1. non-crystalline InGaZnO4 formed by cooling at 270 kelvin per picosecond, O atom (bonded to 1 Ga and 3 Zn; 3.04 Å from the defect) at two interstitial H from a split H2 (charge 0; as one H on metal and a hydroxyl; the metals nearest to either H are Zn at 1.7 Å, In at 2.1 Å, Zn at 2.5 Å, Zn at 2.5 Å and In at 2.7 Å): r²SCAN (remark: such values missed their lab check; a learned potential made the glass) C_Q(¹⁷O) -2.09 MHz, electric-field-gradient (EFG) asymmetry η 0.67
2. the reactant complex of the gas-phase protolysis Ni(tmeda)Cl2 + (CH3)2NNH2 → Ni(CH3N(CH3)NH)(tmeda)Cl + HCl, triplet; tmeda: tetramethylethylenediamine: PBE0-D3(BJ)//ωB97X-D3(BJ) (remark: not checked against measurements) ΔH(298 K) relative to separated reactants -71.2 kJ mol⁻¹
3. In on As's site near the interface of HfO2 on In-terminated InAs(001), 8.2 Å into the InAs from interface 1, the upper cation-terminated (001) face of InAs against HfO2, at a site bonded to 4 In: HSE (remark: one site in one model; this method missed its lab check) effective electron correlation energy, U_eff, of the defect in charge state 0 0.35 eV, effective electron correlation energy, U_eff, of the defect in charge state -1 0.30 eV
4. C-site O near the boundary between SiO2 and polar-face 4H-SiC, 0.1 Å into the amorphous SiO2 from interface 2, the C face, (000-1), of 4H-SiC against SiO2, at a site bonded to 4 Si: HSE (remark: one site in one model) spin-only total magnetic moment of the supercell, charge state 0 0.00 μ_B, closest-neighbor bond length of the O atom, to Si, charge state 0 1.624 Å, IAO-based partial atomic charge on O at total charge 0 -0.91 e
5. fluorinated MgO(111), with 13.1 F per nm², reaction Mg* + 2 F* + 2 Al(CH3)3(g) → Mg vacancy + Mg(CH3)2(g) + 2 AlF(CH3)2(g) at a top Mg atom (originally bonded to 3 O and 3 F), 1.22 nm² cell: rev-vdW-DF2//r²SCAN+rVV10 (remark: r2SCAN+rVV10 missed its lab check on which materials etch) overall reaction energy, normalized per atom removed 6.21 eV
6. HfZrO4 (space group Pc), Ag on Hf's site, polar orthorhombic phase, Hf and Zr in alternate (001) planes, charge 0, spin 1/2, about C1 symmetry, nucleus: Hf with 8 O at 2.04 to 2.69 Å, 2.69 Å from the atom with the most spin: PBEsol on HSE06 geometries Voronoi atomic spin population ρ -0.006 electrons
7. β-Ga2O3 (space group #12), complex of substitutional Zn on the Ga site and substitutional Li on the Ga site, charge 0, spin 1/2, on the Ga site with 4 O at a mean 1.84 Å and the Ga site with 4 O at a mean 1.84 Å, about C1 symmetry, nucleus: O with 2 Ga at 1.87 to 1.98 Å and 1 Li at 1.93 Å, with the most spin: HSE smallest-magnitude principal value of the ¹⁷O hyperfine tensor 23.2 MHz, ¹⁷O HFC principal value A_ii (second largest in magnitude) 25.1 MHz, oxygen-17 hyperfine interaction tensor eigenvalue farthest from zero -286 MHz, core spin-polarisation contribution to A_iso(¹⁷O) 88.5 MHz
8. reaction RuCl2(CO)3* + H* → RuCl(CO)3* + HCl* on Ru/Si-terminated CsCl-type RuSi(110) precovered with 10.3 H per nm², 0.97 nm² cell: harmonic transition-state theory on r²SCAN+rVV10//rev-vdW-DF2 (remark: the same calculation in rev-vdW-DF2 missed its lab check on clean surfaces' barriers; an adsorbed state may be short-lived; may be too fast, as any rise to the separated fragments isn't counted) base-10 logarithm of the per-site forward rate constant in s⁻¹ at 200 °C and unit coverages -3.6, base-10 logarithm of the per-site forward rate constant in s⁻¹ at 300 °C and unit coverages -0.6, base-10 logarithm of the per-site forward rate constant in s⁻¹ at 400 °C and unit coverages 1.5
9. initially bare rutile TiO2(110), after replacing 0.9 O per nm² by S, 1.15 nm² cell: r²SCAN+rVV10 (remark: sensitive to the slab's thickness) average Bader charge, before surface modification, on surface Ti atoms that receive 1 added S 2.34 e, final-state mean Bader charge of surface titanium bonded to 1 added S 2.24 e, mean Ti–O back-bond length before modification, for back bonds that stay intact, surface Ti bonded to 1 of the added S 2.011 Å, average backbond length to O after the modification for surface Ti bound to 1 of the added S (intact backbonds only) 2.005 Å
10. wurtzite GaN, complex of a vacancy on the N sublattice and substitutional Cd on the Ga site, charge +1, spin 1/2, about Cs symmetry, nucleus: Ga with 3 N at 1.89 to 1.90 Å, 3.18 Å from the atom with the most spin, mean of 2 alike: r²SCAN on HSE06 geometries (remark: this charge is never the stable one; the isotropic part lacks core polarization; in a test radical the isotropic part was over 25% off the all-electron value) Fermi contact term for ⁶⁹Ga 61.7 MHz, b(⁶⁹Ga) (axial hf term, A∥ = a + 2b) 28.3 MHz
11. Janus monolayer Sn2STe of SnS type with Sn–S in the top sublayer and Sn–Te in the bottom sublayer, in a form with no polar shift, on the polar form's lattice: r²SCAN+rVV10 (remark: not checked against measurements; the gap closes away from the polar form, so it's sensitive to the k-mesh) total energy minus that of the polar form 263.50 meV per 4-atom cell
12. gaseous tBuNHNH2, name: tert-butylhydrazine: G0W0@ωB97X-D3(BJ)//ωB97X-D3(BJ) binding energy of occupied level 13, counted from the highest, with levels of like energy grouped 18.3 eV
13. bare Ag(111), O atom (in OH; bonded to H, and to 3 Ag of the surface) of the adsorbed product of the step H2O → OH* + H* (H2O dissociates at a bond to H), coverage 0.87 per nm²: RPBE ΔSCF on r²SCAN+rVV10 geometries (remark: not checked against measurements; the product may have lower forms) work-function-corrected O 1s binding energy shift vs. O with 2 bonded H neighbours in H2O vapour (Φ of the adsorbate-free surface added) -5.49 eV
14. ZrO2/SiO2 on Si(001), Si atom (bonded to 1 O at 1.65 Å and 3 Si at 2.38 to 2.49 Å; 1.3 Å from the defect's centre; 0.4 Å into the Si from the Si/SiO2 interface at the channel's upper face) at an O vacancy (charge 0; 0.1 Å into the amorphous SiO2 from the Si/SiO2 interface at the channel's upper face) in a stack: PBEsol ΔSCF on HSE06 geometries (remark: atoms' shifts narrowly missed their lab check; one small model of the interface; the frozen core made Si's shifts 12% too large in test molecules) BE(Si 2p) − mean BE(Si 2p inside defect-free Si) 1.07 eV, initial-state component of the Si 2p binding-energy shift, referenced to the average peak position inside the pristine silicon 0.80 eV, Si 2p BE shift due to core-hole screening, relative to the mean line inside the Si in the absence of the defect 0.27 eV
15. hydroxyl-covered monoclinic ZrO2(-111) with 4.5 bridged OH groups per nm², band of the bend of OH bonded to Hf and Zr (mixed with the bend of OH bonded to Zr; the 3rd highest in wavenumber of 3 such; one mode per cell) at the reacting site after the step O-HfCl3* + H2O → O-HfCl2(OH)* + HCl (earlier: HfCl4 binds at O-H and loses Cl as HCl), 1.3 nm² cell: GGA-PBEsol (remark: such values missed their lab check in r2SCAN+rVV10; the product may have lower forms) ω_harm 629 1/cm
16. the reaction Rh(MeCp)* → Rh* + (MeCp)* on Rh(100): harmonic transition-state theory on r²SCAN+rVV10//rev-vdW-DF2 (remark: the same calculation in rev-vdW-DF2 missed its lab check on barriers) lg(k_rev/s⁻¹) at 300 °C, site-normalised, unit coverages 9.7